Simulation summary

Task: estimate the r2SCAN meta-GGA result for V_O + 2 H near the a-Al2O3/a-InGaZnO4 interface (a-InGaZnO4 side of interface 2, d = 0.7 Å) (remark: one site in one model; a lower structure may be missing; the passivant doesn't stay bonded at the defect; an unsure charge correction; its depth differs with its charge; includes a wider rearrangement of the stack; not checked against measurements).
Answer: H binding energy, positive when bound, referenced to 2 separate H_i 4.7 Å into a-InGaZnO4, EF at the VBM of a-InGaZnO4 -0.30 eV, binding energy of 2 H atoms relative to separate interstitials 4.7 Å into amorphous InGaZnO4 (positive if bound), Fermi level in the middle of the amorphous InGaZnO4 band gap -0.30 eV and binding energy (positive if bound) relative to 2 separate atoms of interstitial H 4.7 Å into the amorphous InGaZnO4, Fermi level at the CBM of amorphous InGaZnO4 -0.30 eV